BaRhO6Br (P312)
functional: GGA-PBEsol
lowest optical phonon at the zone centre (negative if imaginary): 93.46 cm⁻¹

CoRu2W (R-3m, #166)
functional: PET-OMat-S (machine-learned potential)
lowest optical phonon at the zone centre (negative if imaginary): 82.22 cm⁻¹

BeMg3Se2Te2 (Pmm2)
functional: r²SCAN
lowest optical phonon at the zone centre (negative if imaginary): 43.67 cm⁻¹

Ge5PbSn6 (P3m1, #156)
functional: PET-MAD-S 1.6 (machine-learned potential)
lowest optical phonon at the zone centre (negative if imaginary): 19.81 cm⁻¹

Ba2AlGeP (P21/m)
functional: SG4
lowest optical phonon at the zone centre (negative if imaginary): 46.39 cm⁻¹

WIn2OF5 (I4mm)
functional: PET-OMat-S (machine-learned potential)
lowest optical phonon at the zone centre (negative if imaginary): -44.17 cm⁻¹

MoNb5 (P-3m1, #164)
functional: WC
lowest optical phonon at the zone centre (negative if imaginary): 145.1 cm⁻¹

CoNi2Zn (P4/mmm, #123)
functional: PET-OMat-S (machine-learned potential)
lowest optical phonon at the zone centre (negative if imaginary): 154.1 cm⁻¹

AsOS (I4/mmm, #139)
functional: GGA-PBEsol
lowest optical phonon at the zone centre (negative if imaginary): -188.4 cm⁻¹

Hf2NTi (Cmmm, #65)
functional: GGA-PBEsol
lowest optical phonon at the zone centre (negative if imaginary): 118.2 cm⁻¹

Ca4Ni4Cd (C2/m)
functional: MACE-MPA-0 (machine-learned potential)
lowest optical phonon at the zone centre (negative if imaginary): 71.03 cm⁻¹

H2HfSe (R3m, #160)
functional: MACE-MPA-0 (machine-learned potential)
lowest optical phonon at the zone centre (negative if imaginary): 147.3 cm⁻¹